r2SCAN+rVV10 shifted to the HSE06 gap run on CsBiMnSe3 (Cmcm) finished: index of refraction along a at a wavelength of 589 nm = 3.26, RI at 589 nm (along b) = 2.85, refractive index n in the crystallographic c direction at λ = 589 nm = 2.97
HSE06 run on IrCuCa3O6 (C2/c) finished: theoretical band gap = 1.6 eV
r²SCAN run on shandite-type Tl2Ni3S2 finished: average nickel spin moment with its induced spin polarisation included = 0.21 μB
r²SCAN run on PtRh3La6 (P2_1/m) finished: volume = 29 Å3/atom
r2SCAN+rVV10 run on KRbCsI3 (P2_1/m) finished: nearest-neighbour bond length d(K–I) = 3.42 Å, nearest-neighbour bond length d(Rb–I) = 3.63 Å, nearest-neighbour bond length d(Cs–I) = 3.87 Å
r²SCAN run on In6CuNiBa2 (R-3m) finished: interband part of Im ε(ω) at a photon energy of 0.5 eV = 58, interband part of Im ε(ω) at a photon energy of 0.75 eV = 46, interband part of Im ε(ω) at a photon energy of 1 eV = 42, interband part of Im ε(ω) at a photon energy of 1.25 eV = 46, interband part of Im ε(ω) at a photon energy of 1.5 eV = 47, interband part of Im ε(ω) at a photon energy of 2 eV = 22
r²SCAN run on MnFePt6 (P4/mmm) finished: volume = 15 Å3/atom
r²SCAN run on Hf2AcLiN4 (Cmcm) finished: r²SCAN bandgap excluding SOC = 0.41 eV
r²SCAN run on Ba2PdO6H6 (P2_1/c) finished: E_above_hull = 0.0 meV atom⁻¹, atomization energy per atom = 4.22 eV atom⁻¹, mass density = 4.80 g/cm3
r2SCAN+U run on Sr2MnTaO6 (I4/mmm) finished: maximum spin moment within an atomic sphere = 3.29 μB
r²SCAN run on ZnK2RbH5 (I4/mcm) finished: magnitude of CQ(K) = 2.23 MHz, maximum potassium nuclear quadrupole resonance (NQR) frequency = 1.12 MHz, zinc electric field gradient (Vzz) = -1.12 ×10²¹ V/m², Zn quadrupolar asymmetry parameter ηQ = 0.00, magnitude of CQ(Zn) = 3.30 MHz, maximum zinc nuclear quadrupole resonance (NQR) frequency = 0.991 MHz
r²SCAN run on GaCr3CN (P-3m1) finished: nitrogen electric field gradient (Vzz) = 0.23 ×10²¹ V/m², N quadrupolar asymmetry parameter ηQ = 0.84, magnitude of CQ(N) = 0.112 MHz, maximum nitrogen nuclear quadrupole resonance (NQR) frequency = 0.107 MHz
r2SCAN+rVV10 run on Cs2PdBr2Cl2 (Cmmm) finished: energy separation ΔE to the next valence band = 0.09 eV
r²SCAN run on SnPd6Mn (P4/mmm) finished: R at λ = 450 nm = 60 %, R at λ = 550 nm = 61 %, R at λ = 633 nm = 60 %, R at λ = 650 nm = 60 %
r2SCAN+rVV10 run on AuLa3S6 (P-1) finished: n(La 5d) per atom summed over filled states = 1.7, n(La 4f) per atom summed over filled states = 0.2, occupied La 4f band centre relative to the VBM = -1.06 eV, n(Au 5d) per atom summed over filled states = 9.3, occupied Au 5d band centre relative to the VBM = -4.42 eV, n(S 3p) per atom summed over filled states = 4.7
r²SCAN run on pyrite-type zinc disulfide finished: zinc electric field gradient (Vzz) = 0.41 ×10²¹ V/m², Zn quadrupolar asymmetry parameter ηQ = 0.00, magnitude of CQ(Zn) = 1.22 MHz, maximum zinc nuclear quadrupole resonance (NQR) frequency = 0.367 MHz, sulfur electric field gradient (Vzz) = 23.3 ×10²¹ V/m², S quadrupolar asymmetry parameter ηQ = 0.00
r²SCAN run on Y2Rh6C (Fm-3m) finished: C11 = 282 GPa, C12 = 147 GPa, C44 = 102 GPa
r²SCAN run on Ga2RuLa (P2_1/m) finished: unscreened intraband plasma energy = 2.95 eV, lowest unscreened intraband plasma energy over electric-field directions = 2.77 eV, position of the lowest plasmon resonance = 14.08 eV, percentage of solar radiation absorbed by an opaque slab = 45 %, luminous transmittance of a 10 nm thick film = 19 %, spectral width of the hyperbolic regime = 0.00 eV
r²SCAN run on Os2MgO6 (P4_2/mnm) finished: unsigned on-site spin magnetic moment (Os, w/ SOC) = 0.97 μB
r²SCAN run on BiLuO4 (P2_1/c) (remark: elastically unstable) finished: mass density = 9.48 g/cm3
r2SCAN shifted to the HSE06 gap with spin–orbit coupling run on Cs2PdPo2 (Immm) finished: theoretical absorption onset relative to the band gap = 1.15 eV, direct-transition absorption onset at α = 10 × 10⁴ cm⁻¹ = 1.54 eV, photovoltaic efficiency limit of a 0.5 μm film from direct optical transitions = 2.3 %
r²SCAN run on Fe2Si (diiron silicide) (P4/mmm) finished: wavelength of the reflectance dip = 490 nm, reflectance at the dip minimum = 49 %
r²SCAN run on Sn3AgCa3 (C2/m) finished: silver electric field gradient (Vzz) = 5.96 ×10²¹ V/m², Ag quadrupolar asymmetry parameter ηQ = 0.52
r²SCAN run on Sr2CuO2Br (R-3m) finished: mh (∥ ab) = 12 m_0